Simulation summary

tetragonal Eu4P2O (I4/mmm) | r2SCAN+rVV10 | largest local moment: 6.79 μ_B | μ_0M_s: 1.94 T | abs(P(EF)): 91 % | FM stabilisation energy against the most favourable competing order: 14 meV per magnetic atom
NbVF6 (Fm-3m) | DFT (PBE) | largest local moment: 1.97 μ_B | μ_0M_s: 0.00 T | abs(P(EF)): 0.0 % | FM stabilisation energy against the most favourable competing order: -46 meV per magnetic atom
CoScF6 (C2) | r2SCAN+U | largest local moment: 3.13 μ_B | μ_0M_s: 0.00 T | FM stabilisation energy against the most favourable competing order: -70 meV per magnetic atom
tetragonal BaSmFe2O5 (P4/mmm) | hybrid DFT (HSE06) (remark: 4f moments left out) | largest local moment: 3.75 μ_B | μ_0M_s: 0.00 T
YCo2Ni (R-3m) | DFT (r2SCAN) | largest local moment: 1.66 μ_B | μ_0M_s: 0.00 T | abs(P(EF)): 0.0 % | FM stabilisation energy against the most favourable competing order: -18 meV per magnetic atom
FeCo3Rh4 (Im-3m) | DFT (r2SCAN) | largest local moment: 3.39 μ_B | μ_0M_s: 1.59 T | abs(P(EF)): 77 % | FM stabilisation energy against the most favourable competing order: 68 meV per magnetic atom
monoclinic Mn2O(AsO4) (C2/c) | r2SCAN+U (remark: the magnetic order is undecided) | largest local moment: 4.21 μ_B | μ_0M_s: 0.12 T | FM stabilisation energy against the most favourable competing order: -17 meV per magnetic atom
NiMnCr2O6 (R3) | r2SCAN+U | largest local moment: 2.81 μ_B | μ_0M_s: 0.85 T | FM stabilisation energy against the most favourable competing order: -39 meV per magnetic atom